Simulation summary

Within r2SCAN meta-GGA, the (10-10) surface of Ta2VFe3 (P63/mmc) (4.2 Å film) (remark: doubtful) is found to have a density of states within about 0.2 eV of the Fermi level of 1.189 states/eV per atom, a spin polarisation near the Fermi level of -40.52 % and a largest spin moment on one atom of 2.675 μB.

A (110)-oriented surface of GePtSn (F-43m, #216) (11.0-Å-thick slab) was studied in WC (remark: doubtful), where its density of states within about 0.2 eV of the Fermi level equals 0.437 states/eV per atom.

Within GGA-PBEsol, the (10-11) surface of Ti2V2W3 (R-3m) (7.5 Å film) is found to have a density of states within about 0.2 eV of the Fermi level of 1.321 states/eV per atom, a spin polarisation near the Fermi level of 0.45 % and a largest spin moment on one atom of 1.110 μB.

A (100) film of ScAlGe (about 8 Å thick (on the ordered crystal's own axes), with Ga for the outermost Al) was studied in HSE06 hybrid DFT, where its density of states within about 0.2 eV of the Fermi level equals 0.355 states/eV per atom.

A (100)-oriented surface of AlRu$_3$Sc$_2$ (Cmmm, #65) (10.8-Å-thick slab) was studied in GGA-PBEsol, where its density of states within about 0.2 eV of the Fermi level equals 0.980 states/eV per atom.

The (110) surface of Ti3FeIr2 (P4/mmm) (4.1 Å film) was studied in r2SCAN+rVV10, where its density of states within about 0.2 eV of the Fermi level equals 1.011 states/eV per atom, its spin polarisation near the Fermi level equals -9.52 % and its largest spin moment on one atom equals 2.728 μB.

A (110)-oriented surface of AuW (Pm-3m, #221) (9.0-Å-thick slab) was studied in optB88-vdW, where its density of states within about 0.2 eV of the Fermi level equals 1.181 states/eV per atom.

The (110) surface of Hf2ZnIn (P4/mmm) (4.3 Å film) was studied in r2SCAN+SOC, where its density of states within about 0.2 eV of the Fermi level equals 1.541 states/eV per atom.

Within r2SCAN meta-GGA, Ca$_3$Sn (P6$_3$/m, #176) is found to have a density of states within about 0.2 eV of the Fermi level of 0.308 states/eV per atom.

FeHfMgSc (P4mm, #99) was studied in WC, where its density of states within about 0.2 eV of the Fermi level equals 0.764 states/eV per atom and its mean Fermi velocity equals 3.337 10⁵ m/s.

Within AM05, Ti4AuGaC2 (P-6m2) is found to have a density of states within about 0.2 eV of the Fermi level of 0.640 states/eV per atom.

Within r2SCAN meta-GGA, a (100)-oriented surface of CoSnY (Pnma, #62) (10.8-Å-thick slab) is found to have a density of states within about 0.2 eV of the Fermi level of 0.687 states/eV per atom.

A (001)-oriented surface of Hf$_2$Ni$_2$Zn$_3$ (C2/m, #12) (11.6-Å-thick slab) was studied in r2SCAN meta-GGA, where its density of states within about 0.2 eV of the Fermi level equals 0.534 states/eV per atom.

Ca2Pd2Au3 (C2/m) was studied in GGA-PBEsol, where its density of states within about 0.2 eV of the Fermi level equals 0.345 states/eV per atom.

Within rMS-RPBEl, the (001) surface of NiTi (P21/m) (18.6 Å film) is found to have a density of states within about 0.2 eV of the Fermi level of 0.629 states/eV per atom.

Within GGA-PBEsol, a (100)-oriented surface of LaNRhSi (P4/nmm, #129) (4.0-Å-thick slab) is found to have a density of states within about 0.2 eV of the Fermi level of 0.523 states/eV per atom.

A (10-10)-oriented surface of Au$_2$CaIn (P6$_3$/mmc, #194) (8.1-Å-thick slab) was studied in r2SCAN meta-GGA (remark: doubtful), where its density of states within about 0.2 eV of the Fermi level equals 0.500 states/eV per atom.

Within WC, a (0001)-oriented surface of Al$_4$Rh$_3$ (R-3m, #166) (13.4-Å-thick slab) is found to have a density of states within about 0.2 eV of the Fermi level of 0.474 states/eV per atom.

Within GGA-PBEsol, the (110) surface of Pd2P (Cmc21) (7.9 Å film) is found to have a density of states within about 0.2 eV of the Fermi level of 0.514 states/eV per atom.

A (110)-oriented surface of CoGe$_4$Pt$_2$ (C2/m, #12) (9.5-Å-thick slab) was studied in r2SCAN meta-GGA, where its density of states within about 0.2 eV of the Fermi level equals 0.384 states/eV per atom.

Within GGA-PBEsol, a (110)-oriented surface of AlZn$_3$ (P4/mmm, #123) (7.8-Å-thick slab) is found to have a density of states within about 0.2 eV of the Fermi level of 0.404 states/eV per atom.

Within HSE06 hybrid DFT, a (11-20)-oriented surface of Ag$_6$Cu (R-3m, #166) (5.7-Å-thick slab) is found to have a density of states within about 0.2 eV of the Fermi level of 0.274 states/eV per atom.

Within TM, a (100)-oriented surface of Ga$_2$InSn (P4/nmm, #129) (7.4-Å-thick slab) (remark: doubtful) is found to have a density of states within about 0.2 eV of the Fermi level of 0.353 states/eV per atom.

A (110)-oriented surface of Ag$_4$Sn (I4/m, #87) (13.8-Å-thick slab) was studied in r2SCAN meta-GGA, where its density of states within about 0.2 eV of the Fermi level equals 0.295 states/eV per atom.